DFT results

formula & space group & case & functional & remark & result \\
\hline
Al$_5$PAs$_4$ & I$\bar{4}$ & - & LDA & - & hole eff. mass (directional harmonic avg.) 0.259 m_e \\
rutile-type ZnF$_2$ & - & - & r²SCAN & doubtful & hole eff. mass (directional harmonic avg.) 3.176 m_e \\
HfZrGe$_2$S$_8$ & P2 & - & PBE & - & hole eff. mass (directional harmonic avg.) 1.858 m_e \\
CsHgSbSe3 & Cmc21 & -2% biaxial strain in the (100) plane & LDA & - & hole eff. mass (directional harmonic avg.) 0.391 m_e; total energy per atom referenced to zero strain 3.277 meV per atom; average in-plane normal stress (+ tensile, − compressive) -0.882 GPa \\